r2SCAN meta-GGA gives Ag₅LuRa₂S₆ (C2/m) an occupied S 3p band center relative to the valence band maximum of -2.66 eV. r2SCAN meta-GGA predicts that monoclinic Ga₂MnS₄ has an occupied S 3p band center relative to the valence band maximum of -3.43 eV. r2SCAN+U gives CoTlCl₃ (P6₃/mmc) an occupied Cl 3p band center relative to the valence band maximum of -1.92 eV. r2SCAN+rVV10 gives NpCd₂Na₃Se₆ (C2/m) an occupied Se 4p band center relative to the valence band maximum of -1.80 eV. r2SCAN+rVV10 predicts that Cs₃SiTe₃ (C2/m) has an occupied Te 5p band center relative to the valence band maximum of -1.16 eV. r2SCAN+rVV10 gives InRbBr₃ (P3̄) an occupied Br 4p band center relative to the valence band maximum of -1.49 eV. r2SCAN meta-GGA predicts that Ag₅PSe₄Cl₂ (Amm2) has an occupied Cl 3p band center relative to the valence band maximum of -3.28 eV. r2SCAN+rVV10 gives In₂TeSe₂ (C2/m) an occupied Te 5p band center relative to the valence band maximum of -2.27 eV, a number of 4p electrons per selenium atom in filled states of 4.5 and an occupied Se 4p band center relative to the valence band maximum of -2.68 eV. r2SCAN+rVV10 gives SnIBr (P3m1) an occupied Br 4p band center relative to the valence band maximum of -2.53 eV. r2SCAN+rVV10 gives Ga₂CdBr₂Cl₂ (C2/m) an occupied Br 4p band center relative to the valence band maximum of -2.04 eV, a number of 3p electrons per chlorine atom in filled states of 5.4 and an occupied Cl 3p band center relative to the valence band maximum of -2.92 eV. r2SCAN+rVV10 gives ZrCs₂I₄Cl₂ (C2/m) an occupied Cl 3p band center relative to the valence band maximum of -2.52 eV. r2SCAN+rVV10 predicts that BiSbSeBr (R3̄m) has an occupied Sb 5p band center relative to the valence band maximum of -2.18 eV, a number of 4p electrons per selenium atom in filled states of 4.5, an occupied Se 4p band center relative to the valence band maximum of -3.23 eV, a number of 4p electrons per bromine atom in filled states of 5.4 and an occupied Br 4p band center relative to the valence band maximum of -3.62 eV. r2SCAN+rVV10 predicts that RhTlCs₂Br₆ (Fm3̄m) has an occupied Rh 4d band center relative to the valence band maximum of -1.64 eV, a number of 4p electrons per bromine atom in filled states of 5.4 and an occupied Br 4p band center relative to the valence band maximum of -1.90 eV. r2SCAN+rVV10 gives BiKCl₄ (C2/c) an occupied Cl 3p band center relative to the valence band maximum of -1.52 eV. r2SCAN+rVV10 gives Ag₃Dy₂RbTe₅ (Cmcm) an occupied Te 5s band center relative to the valence band maximum of -11.20 eV, a number of 5p electrons per tellurium atom in filled states of 4.7 and an occupied Te 5p band center relative to the valence band maximum of -2.62 eV. r2SCAN+rVV10 predicts that PuAgBaSe₃ (Cmcm) has an occupied Pu 5f band center relative to the valence band maximum of -0.96 eV, a number of 4p electrons per selenium atom in filled states of 4.8 and an occupied Se 4p band center relative to the valence band maximum of -2.94 eV.